formula; space group; system; functional; remark; result
reaction Al(N(CH3)2)* → Al* + N(CH3)2* on Al/Cu-terminated θ-CuAl2(101); -; -; RPBE//rev-vdW-DF2; -; E_a from the adsorbed reactant 0.44 eV
Co; Fm-3m; solute Ag on the (111) surface, unreconstructed, with the B step (close-packed, with a triangular microfacet), on the vicinal (332) surface with terraces 11.3 Å wide, one Ag per 7.3 Å of step, with Ag attached to the step as an adatom; r2SCAN+rVV10 on rescaled PBEsol geometries; -; Ag magnetic moment 0.0 Bohr magnetons
Cl/RuAl(110) with 16.0 Cl atoms nm⁻² adsorbed on the originally clean surface; -; reaction 1/2 Cl2(g) → Cl(surface), simulation cell with a 1.00 nm² cross-section parallel to the surface; rev-vdW-DF2//r2SCAN+rVV10; "r2SCAN+rVV10 missed its lab check; a rebuilt layer, which a real surface needn't reach; r2SCAN+rVV10's magnetism here may be an artefact"; incremental reaction energy, averaged from 12.0 per nm² up to this coverage -1.38 eV
gas-phase dissociative ionization e⁻ + Hf(NMe2)(OH)2 → Hf(OH)2 + NMe2⁺ (rearranged) + 2 e⁻; -; -; CCSD(T)//ωB97X-D3(BJ); not checked against measurements; thermodynamic energy threshold E_thr at 0 K 9.43 eV
gas-phase ion-pair formation e⁻ + AsH2(hmds) → AsH2⁻ + hmds⁺ (rearranged) + e⁻; -; hmds: bis(trimethylsilyl)amido; B2GP-PLYP-D3(BJ)//ωB97X-D3(BJ); not checked against measurements; thermodynamic energy threshold E_thr at 0 K 7.41 eV
otherwise bare RuO₂(110) slab with adsorbed GaMe3; -; coverage 0.85 per nm², reacted: split into GaC2H6 (on O and Ru) and CH3 (on O), 1 Ga-C bond opened; rev-vdW-DF2; "the same calculation in r2SCAN+rVV10 missed its lab check; other products may be lower"; E_ads for reactive adsorption from the gas phase (negative if exothermic) -2.68 eV
α-cristobalite SiO2(101) with 4.9 single silanols per nm²; -; "band of the Hf-O stretch of O bonded to C and Hf (mixed with the skeletal bend at O bonded to C and Hf; one mode per cell) at the reacting site after the step O-HfCl3* + glycol → O-HfCl2(OCH2CH2OH)* + HCl (earlier: HfCl4 binds at O-H and loses Cl as HCl), 1.6 nm² cell"; PBEsol; "not checked against measurements; another conformer than in r2SCAN+rVV10; the product may have lower forms"; out-of-plane IR intensity per cell 3.4 km/mol
W; Im-3m; free-standing 4.94 nm thick (110) film, 22 atomic layers; r2SCAN; not checked against measurements; "energy per atom relative to the bulk crystal at 0 K 0.143 eV atom⁻¹; surface excess energy based on nominal area at 0 K 3.54 J m⁻²"
a-Al₂O₃/1L-MoS₂ heterostructure; -; "Al atom (bonded to 3 O at 1.68 to 1.92 Å and 1 F at 1.77 Å; bonded to the added F; 2.5 Å into the amorphous Al2O3 from the interface) at an O dangling bond (backed by two Al) with F in place of the O (charge 0; 2.0 Å into the amorphous Al2O3 from the interface) in a stack"; HSE06 ΔSCF on HSE06+D3(BJ) geometries; "atoms' shifts narrowly missed their lab check; one small model of the interface; the frozen core made Al's shifts 12% off in test molecules"; Al 2p binding energy shift relative to the average inside the defect-free amorphous Al₂O₃ 0.40 eV
CdTe; F4̄3m; under [210] uniaxial tensile stress; r2SCAN; -; "dilatation at 1% applied strain in tension 0.2 %; dilatation at 2.5% applied strain in tension 0.6 %; dilatation at 5% applied strain in tension 1.2 %; dilatation at 7.5% applied strain in tension 1.8 %; dilatation at 10% applied strain in tension 2.2 %; dilatation at 12.5% applied strain in tension 2.6 %"
In-Ga-Zn oxide (amorphous, 1:4:1 metal atomic ratio); -; "O atom (bonded to 3 In; 2.46 Å from the defect) at an O vacancy (charge +2; the missing O was bonded to 3 In and 1 Ga; nearest metals In at 2.4 Å, In at 2.5 Å, In at 2.5 Å, Ga at 2.5 Å and Ga at 3.2 Å)"; LAK on r2SCAN geometries; "such values missed their lab check; a learned potential made the glass; includes a lasting rearrangement of the glass"; C_Q (e²qQ/h) of ¹⁷O 4.83 MHz
gas-phase conversion of GeCl₃OCH₃ to GeCl₂(OCH₃)₂ via protonolysis by CH₃OH with release of HCl; -; -; CCSD(T)//ωB97X-D3(BJ); "the same calculation in ωB97M-V missed its lab check on activation energies; its basis overbinds saddles with such heavy atoms, so the barrier is probably too low"; enthalpy of activation at 298 K (singlet pathway, from separated reactants) 59.2 kJ mol⁻¹